HSE predicts that an O vacancy with added H near the interface of orthorhombic HfO$_2$(100) on amorphous SiO$_2$ (offset 0.3 Å from interface no. 1 toward the interior of the orthorhombic HfO$_2$) (remark: one site in one model) has a net spin magnetic moment in charge state +1 of 0.00 Bohr magnetons, a nearest-neighbor distance of the H atom, to Hf, charge state +1 of 1.998 Å and a q$_{IAO}$(H), charge state +1 of -0.33 e.
TASK on r²SCAN geometries predicts that BP (F-43m) with C on 3.12% of the B sites (1.3×10²¹ cm⁻³) (periodic array of neutral dopants, at the undoped r2SCAN lattice, no spin-orbit coupling) (remark: the same calculation in HSE06 missed its lab check) has an optical effective mass for the same electron doping modeled by a rigid Fermi-level shift in the undoped host of 0.387 m_0 and an unscreened plasma energy of the undoped host in the rigid-band approximation at the same electron concentration of 2.19 eV.
PBE0-D3(BJ)//ωB97X-D3(BJ) gives the gas-phase dissociative ionization e⁻ + MoF5(SMe) → MoF5 + SMe⁺ (rearranged) + 2 e⁻ (remark: not checked against measurements) a 0 K thermochemical limit for the reaction of 9.33 eV.
r²SCAN molecular dynamics predicts that the recoil ejection of H from the surface of bare p(2×2) buckled-dimer (100) surface of germanium modified by adding 0.8 HF per square nanometer (H bonded to 1 surface Ge atom and 0.14 Å lower than the highest atom, initial velocity along the outward normal, 1.28 nm² supercell, T = 0 K) (remark: this method missed its lab check on differences between elements' cohesive energies) has a recoil energy threshold of 3.18 eV and a ratio of threshold recoil energy to frozen-atom removal energy of 1.02.